When a neutral Cd-on-Hg antisite (next to 3 S and 1 Te) in Cd2Hg2S3Te (Pm) (32-atom cell, from the pure elements) is calculated with PET-OMat-S (machine-learned potential), the defect formation energy is -0.92 eV.
When cubic Ti6CSb2(101) surface (Fm-3m, #225) (19.1 Å thick film) is calculated with DFT (PBEsol), the E_surf is 1.52 J m⁻².
We ran PET-OMat-S (machine-learned potential) on cubic HgTb(110) surface (Pm-3m, #221) (10.4 Å thick film) and found that its E_surf is 0.76 J m⁻².
We ran WC on Mg at the Ti position (MgTi) in D022 titanium trialuminide (20% Mg doping) and found that its density of electronic states g(E) within roughly 0.4 eV on either side of the Fermi level is 0.403 states/eV per atom.
We ran DFT (PBEsol) on Mn at the Fe position (MnFe) in orthorhombic Ni5Pd2Fe (Pbam, #55) (1 of 4 replaced) and found that its density of electronic states g(E) within roughly 0.4 eV on either side of the Fermi level is 1.211 states/eV per atom, its electron spin polarization in an energy window around E_F is -48.91 %, its net spin magnetic moment per cell is 27.51 μB and its largest local spin magnetic moment μ_spin is 3.345 μB.
We ran PET-OMat-S (machine-learned potential) on tetragonal Cr8NbTa3 (P-4m2, #115) and found that its incompressibility is 234 GPa.
When O substituting for N in CuCNS (P63mc) (1 in 8) is calculated with DFT (PBEsol), the net spin magnetic moment per cell is 0.999 μB and the largest local spin magnetic moment μ_spin is 0.267 μB.
When the (11-20) surface of RbMgCrBr6 (P312) (10.0 Å film) is calculated with HISS, the E_vac − E_VBM is 7.83 eV.
We ran DFT (PBEsol) on CaAu2In (P63/mmc) and found that its C33 is 127.9 GPa, its C44 is 32.64 GPa, its ν (Hill average) is 0.327, its polycrystalline P-wave velocity is 3.429 km/s, its transverse acoustic velocity v_T in polycrystalline form is 1.738 km/s and its Debye temperature derived from elastic moduli is 208.2 K.
We ran hybrid DFT (HSE06) on orthorhombic PtZr3N(110) surface (Cmcm, #63) (6.4 Å thick film) and found that its calculated energy band gap is 0.00 eV.
We ran PBEsol+SOC on a neutral O interstitial (O_i) in monoclinic HCrO2 (Cc, #9) (simulation box of 32 atoms) and found that its net spin magnetic moment per cell is 0.003 μB, its largest local spin magnetic moment μ_spin is 2.736 μB and its maximum absolute m_orb over all atomic sites is 0.030 μB.
We ran TM on In substituting for Ga in Ba3Ga2Al3 (P63/mmc) (1 in 8) (remark: doubtful: it includes the strain energy of another functional's geometry) and found that its substitutional energy is 0.18 eV.
We ran DFT (PBEsol) on Y2Co2Ga (P4/mbm) and found that its polycrystalline P-wave velocity is 4.663 km/s, its transverse acoustic velocity v_T in polycrystalline form is 2.411 km/s and its Debye temperature derived from elastic moduli is 308.2 K.
We ran rev-vdW-DF2 on the (100) surface of ScGeSe (P4/nmm) (11.0 Å film) and found that its work function Φ is 4.59 eV.
When rhombohedral InZnIrBa (R3m, #160) is calculated with DFT (r2SCAN), the lattice constant a is 4.458 Å and the lattice parameter c is 18.24 Å.
We ran r2SCAN+SOC on rhombohedral Au6PdBa2Si(11-20) surface (R-3m, #166) (9.9 Å thick film) and found that its work function Φ is 4.03 eV.
We ran DFT (r2SCAN) on the (101) surface of FeRh3Al2 (P4/mmm) (8.4 Å film) and found that its magnetic moment is 0.74 μ_B/atom.
When the (101) surface of Ti2Co2Pd (P4/mbm) (5.3 Å film) is calculated with DFT (r2SCAN), the work function Φ is 3.86 eV.
When monoclinic CoAlMn2C4 (C2, #5) is calculated with DFT (r2SCAN), the magnetic moment is 0.40 μ_B/atom.
We ran DFT (r2SCAN) on the (100) surface of Sc4FeCo3 (I4/mmm) (6.5 Å film) (remark: doubtful) and found that its electron spin polarization in an energy window around E_F is -28.14 %.
When rhombohedral Ga3InP3As(11-20) surface (R3m, #160) (7.9 Å thick film) is calculated with DFT (PBEsol), the electron affinity (EA) is 4.10 eV.
We ran hybrid DFT (HSE06) on a neutral Se vacancy (site 1 of 5) in Sc2Ge2Se5 (Cm) (36-atom cell) and found that its calculated E_gap (HOMO-LUMO) is 0.606 eV.
We ran BLYP on Ir at the Al position (IrAl) in chalcopyrite copper aluminum sulfide (I-42d, #122) (1 of 8 replaced) and found that its net spin magnetic moment per cell is 1.998 μB and its largest local spin magnetic moment μ_spin is 0.928 μB.
We ran DFT (PBEsol) on tetragonal CaSr8 (I4/mmm, #139) and found that its lowest Γ-point phonon frequency excluding acoustic modes (imaginary reported as negative) is 59.08 1/cm.